Calculated properties

Measurements on UAs (Fm-3m) find an ordered moment of 1.93 μB (rock-salt, for U, antiferromagnetic phase between 66 and 128 K, neutron diffraction). B1 UAs was studied in r²SCAN, where its density of states within about 0.4 eV of the Fermi energy equals 1.272 states/eV per atom, its DOS spin polarization near E_F equals 78.26 % and its highest spin magnetic moment among all atomic sites equals 2.458 μ_B.
A Li substitutional on Ni (LiNi) (site 2 of 3) in Mn2IrNi3Ga2 (space group P-4m2) (1 out of 12) was studied in GGA-PBEsol, where its density of states within about 0.4 eV of the Fermi energy equals 0.567 states/eV per atom, its DOS spin polarization near E_F equals 16.00 %, its net magnetic moment of the simulation cell (spin only) equals 31.15 μ_B and its highest spin magnetic moment among all atomic sites equals 3.288 μ_B.
Within r²SCAN, AgCu2GaS4 (space group Pmn2_1) is found to have a density of states within about 0.4 eV of the Fermi energy of 0.649 states/eV per atom.
A Ga substitutional on Pt (GaPt) (next to 4 Mo and 8 W) in ordered W1.5Mo1.5Pt (space group P4mm) (1 out of 8) was studied in r2SCAN+SOC, where its density of states within about 0.4 eV of the Fermi energy equals 0.702 states/eV per atom.